Simulation summary

Crystal & Case & Functional & d_avg(Cr–C) [Å] & Shortest intermolecular H···H distance [Å] & Nearest O–H distance between neighboring molecules [Å] & Nearest O–C distance between neighboring molecules [Å] & Nearest Cr–C distance between neighboring molecules [Å] \\
\hline
crystalline Cr(C5H5)(CO)3H & molecular solid, space group: P21/c, formula units per primitive cell: 4 & rev-vdW-DF2 & 2.057 & 1.64 & 2.37 & 3.18 & 4.29 \\